Computed values

crystal, symmetry, case, method, result
AgAuBa, "C2/m, No. 12", uniaxial strain ∥ [100]: -1.5%, r2SCAN, N(E) within ~0.2 eV of E_F 0.373 states/eV per atom; E_strain 0.998 meV atom⁻¹; uniaxial normal stress (compression negative) -0.755 GPa
AuPt5, "Cmmm, No. 65", -, rVV10, N(E) within ~0.2 eV of E_F 1.379 states/eV per atom
Ni3Hf2Y2, "R-3m, No. 166", in the unit cell of Y2Hf2Ir3, LDA, N(E) within ~0.2 eV of E_F 0.835 states/eV per atom
Co2CeBaO6, "P4/mmm, No. 123", -, r2SCAN, N(E) within ~0.2 eV of E_F 0.714 states/eV per atom; electron spin polarization in an energy window around E_F -67.91 %